First-principles data

r2SCAN with semicore states gives a Zn atom (bonded to 4 O at 1.91 to 2.05 Å) in InGaZnO$_4$ (amorphous, quench rate = 3 K/ps) (quenched structure 2, no defects) (remark: such values missed their lab check; a learned potential made the glass) a QCC C_Q for Zn-67 of -18.0 MHz.
HSE06 on r2SCAN geometries gives a Zn atom (bonded to 4 O at 1.96 to 2.11 Å) in amorphous In-Ga-Zn oxide (In:Ga:Zn = 1:1:2) (defect-free, quenched sample 6) (remark: such values missed their lab check; a learned potential made the glass) a QCC C_Q for Zn-67 of 26.3 MHz.
LAK on r2SCAN geometries predicts that a Zn atom (neighbours O at 1.94, 1.96 and 2.10 Å; H at 1.57 Å; nearest metal Zn at 2.82 Å; 1.57 Å from the defect) at an O vacancy holding one H (charge -1; as H on metal; the missing O was bonded to 1 In and 3 Zn; nearest metals In at 1.4 Å, Zn at 1.8 Å, Zn at 2.1 Å, Zn at 2.7 Å and Zn at 3.3 Å) in amorphous indium-zinc oxide (1:3 In:Zn) (remark: such values missed their lab check; a learned potential made the glass; it may ionize in a larger cell; metals trap two of the electrons, and in HSE06 such forms are almost never as stable as charge +1; the sign means little, as η is near 1) has a QCC C_Q for Zn-67 of 26.6 MHz and a η$_Q$ of 1.
LAK on r2SCAN geometries gives a Zn atom (bonded to 5 O; to 4 O without the defect; 3.47 Å from the defect) at interstitial H (charge -1; as a hydroxyl; nearest metals Ga at 2.3 Å, Zn at 2.4 Å, Ga at 2.7 Å, Ga at 2.8 Å and Zn at 2.9 Å) in amorphous gallium-zinc oxide (1:2 Ga:Zn) (remark: such values missed their lab check; a learned potential made the glass; metals trap two of the electrons, and in HSE06 such forms are almost never as stable as charge +1) a QCC C_Q for Zn-67 of -17.5 MHz.
HSE06 on r2SCAN geometries gives a Zn atom (bonded to 4 O; 2.69 Å from the defect) at interstitial H (charge +1; as a hydroxyl; nearest metals Zn at 2.4 Å, Zn at 2.4 Å, Zn at 2.5 Å, Zn at 2.7 Å and Zn at 2.8 Å) in a-InGaZnO (In:Ga:Zn = 1:1:4) (remark: such values missed their lab check; a learned potential made the glass) a QCC C_Q for Zn-67 of 15.3 MHz.
LAK on r2SCAN geometries predicts that a Zn atom (bonded to 4 O; 3.47 Å from the defect) at interstitial H (charge -1; as a hydroxyl; nearest metals Zn at 2.5 Å, Zn at 2.6 Å, In at 2.6 Å, In at 2.8 Å and Ga at 2.8 Å) in a-InGaZnO (In:Ga:Zn = 2:1:1) (remark: such values missed their lab check; a learned potential made the glass; metals trap two of the electrons, and in HSE06 such forms are almost never as stable as charge +1; includes a lasting rearrangement of the glass; the sign means little, as η is near 1) has a QCC C_Q for Zn-67 of -27.6 MHz.
r2SCAN meta-GGA gives a Zn atom (bonded to 4 O; 3.46 Å from the defect) at an O vacancy holding one H (charge +1; as H on metal; the missing O was bonded to 1 In and 2 Zn; nearest metals Zn at 2.0 Å, Zn at 2.2 Å, In at 2.5 Å, Zn at 3.0 Å and In at 3.1 Å) in a-InGaZnO (In:Ga:Zn = 2:1:3) (remark: such values missed their lab check; a learned potential made the glass) a QCC C_Q for Zn-67 of -26.0 MHz and a η$_Q$ of 0.62.
r2SCAN meta-GGA gives a Zn atom (bonded to 5 O at 1.90 to 2.46 Å) in a-InGaZnO (In:Ga:Zn = 10:1:1) (quenched structure 1, no defects) (remark: such values missed their lab check; a learned potential made the glass; the sign means little, as η is near 1) a QCC C_Q for Zn-67 of 21.9 MHz and a η$_Q$ of 0.90.
r2SCAN meta-GGA gives a Zn atom (bonded to 4 O; 3.69 Å from the defect) at an O vacancy holding one H (charge +1; as H on metal; the missing O was bonded to 2 In and 2 Zn; nearest metals Zn at 2.2 Å, In at 2.2 Å, Zn at 2.6 Å, Zn at 2.6 Å and In at 2.7 Å) in a-InGaZnO (In:Ga:Zn = 5:1:6) (remark: such values missed their lab check; a learned potential made the glass) a QCC C_Q for Zn-67 of 14.8 MHz and a η$_Q$ of 0.42.
r2SCAN meta-GGA predicts that a Zn atom (bonded to 4 O; 3.98 Å from the defect) at interstitial H (charge -1; as H on metal; nearest metals In at 1.7 Å, Zn at 2.4 Å, Zn at 2.4 Å, Zn at 2.5 Å and In at 2.8 Å) in a-InGaZnO (In:Ga:Zn = 3:1:2) (remark: such values missed their lab check; a learned potential made the glass; usually not the lowest form at this charge) has a QCC C_Q for Zn-67 of -24.1 MHz and a η$_Q$ of 0.38.